{"compound": "Mo3Nb2Si10", "space_group": "Fmmm, No. 69", "method": "DFT-r2SCAN", "a [Å]": 4.578, "unit-cell edge length b [Å]": 7.960, "unit-cell parameter c [Å]": 22.82, "crystallographic density D_x [g cm⁻³]": 6.026, "mean nearest-neighbour distance [Å]": 2.622, "shortest interatomic distance [Å]": 2.604}